DFT results

r2SCAN+rVV10 predicts that a self-trapped hole polaron in cubic Tl₃VSe₄ in I4̄3m, cubic (remark: no self-trapped carrier was found) has a polaron self-trapping energy of 0.00 eV.

r2SCAN with HSE06 band edges gives Ba vacancy in BaSr3O4 in Cmmm (remark: further charges may be stable) a transition level ε(2−/−) measured from the VBM of 1.11 eV and a transition level ε(2−/−) measured down from the CBM of 3.05 eV.

hybrid DFT (HSE06) gives the tetragonal Ga₂TeSe₂ (101) surface in I4₁md, tetragonal (terminated by a half-occupied layer of Ga, with Te beneath, from the bulk band edges) an ionisation energy of 6.09 eV.

r2SCAN with HSE06 band edges predicts that a vacancy on the K sublattice (VK) in orthorhombic K₂CdO₂ in Pbcn, orthorhombic (in the growth that favours it most) (remark: further charges may be stable) has a formation energy in the 0 charge state with the Fermi level at the valence band maximum of 1.30 eV and a formation energy in the -1 charge state with the Fermi level at the valence band maximum of 2.34 eV.